Calculated properties

Calculations on a (11-20)-oriented surface of AgAl<sub>4</sub>Co<sub>2</sub>Ir (R-3m) (slab thickness = 4.2 Å) with GGA-PBEsol yield a work function of 4.73 eV.